Compound  Symmetry  Case  Theory  Remark  Result
GaN (gallium nitride)  -  Be_Ga-O_N complex, charge 0, C3v symmetry, local vibrational mode: the 4th highest of 4, shared by the defect's Be and O, in a phonon gap  r²SCAN  its lab check passed, but had no case like this  harmonic ¹⁶O → ¹⁸O isotope shift for the defect O atom -5.1 1/cm
monoclinic ZrO2  P21/c  interstitial N, charge +3, C1 symmetry, local vibrational mode: the 3rd highest of 3  r²SCAN  its lab check passed, but had no case like this  harmonic ¹⁴N → ¹⁵N isotope shift for the defect N atom -3.8 1/cm
InGaZnO4 (IGZO)  P2/m, #10  V_Zn-H_i complex, Ga and Zn ordered in rows, charge -1, Cs symmetry, local vibrational mode: the 2nd highest of 3, a bend or wag of H across its bond to O  r²SCAN  -  harmonic wavenumber shift Δν for ¹⁸O-for-¹⁶O substitution at one oxygen atom 0.98 Å from the defect's hydrogen -3.3 1/cm
ZnO (zinc oxide)  -  Cu_Zn-H_i complex, charge +1, Cs symmetry, local vibrational mode: the highest of 4, mainly a stretch of O-H  r²SCAN  -  harmonic frequency shift on replacing the defect's hydrogen with deuterium -966.7 1/cm; ν(H)/ν(D) (harmonic, H → D at the defect) 1.375; harmonic wavenumber shift Δν for ¹⁸O-for-¹⁶O substitution at one oxygen atom 0.97 Å from the defect's hydrogen -11.2 1/cm
ZnSe (zinc selenide)  -  V_Se-H_i complex, charge +1, C2v symmetry, local vibrational mode: the highest of 3, an asymmetric Zn-H-Zn stretch  r²SCAN  rough, as the stretch pulls hard on its neighbours  harmonic frequency shift on replacing the defect's hydrogen with deuterium -335.0 1/cm; ν(H)/ν(D) (harmonic, H → D at the defect) 1.411
α-aluminum oxide  R-3c, #167  C_O defect, charge 0, C2 symmetry, local vibrational mode: the only one  r²SCAN  its lab check passed, but had no case like this; may lie within the host's longitudinal optical band  harmonic isotopic shift Δν relative to ¹²C on ¹³C labeling of the defect's C atom -23.9 1/cm
MgO (magnesium oxide)  -  C_O defect, charge -2, Oh symmetry, local vibrational mode: the only one, 3-fold degenerate  r²SCAN  its lab check passed, but had no case like this  harmonic isotopic shift Δν relative to ¹²C on ¹³C labeling of the defect's C atom -23.9 1/cm
2H-MoS2  P63/mmc  interstitial H next to interstitial H, 2H polytype, at the measured lattice, charge 0, Ci symmetry, local vibrational mode: the highest of 4, mainly a stretch of H-H  r²SCAN  -  isotope shift of the harmonic frequency on replacing both H atoms of the defect with D -1200.2 1/cm; harmonic isotopic frequency ratio ω_H/ω_D (D substituted at both H sites of the defect) 1.414